{"compound": "an extra Bi atom in porous organosilicate glass (SiCOH) with two methyl groups to three Si", "system": "charge +1, mean over cells' lowest sites", "method": "r2SCAN meta-GGA", "remark": "this method missed its lab check; the glass is a bond-switching model", "nearest-neighbour distance from Bi [Å]": 2.03}
{"compound": "an extra Bi atom in amorphous La2O3", "system": "charge -1, mean over cells' lowest sites", "method": "r2SCAN meta-GGA", "remark": "this method missed its lab check; a learned potential made the glass", "nearest-neighbour distance from Bi [Å]": 2.40}
{"compound": "Pt", "space_group": "Fm-3m", "system": "Bi on Pt's site at the 1/2⟨110⟩ 60° dislocation, Burgers vector 1/2⟨110⟩, line along ⟨110⟩, glide plane (111), one defect per 8.3 Å of line", "method": "GGA-PBEsol", "bulk value of the shortest Bi bond length [Å]": 2.79, "Lowdin charge of Bi, bulk [e]": 0.09}